Computed values

Q: What does r²SCAN give for He at an interstitial site in titanium trialuminide (I4/mmm) (under 1 bar of He, if no compound forms) (remark: not checked against measurements)?
A: The common logarithm of the equilibrium He-to-host atom ratio in solid solution at 100 °C is -54.6, the common logarithm of the equilibrium He-to-host atom ratio in solid solution at 400 °C is -33.2 and the common logarithm of the equilibrium He-to-host atom ratio in solid solution at 800 °C is -23.3.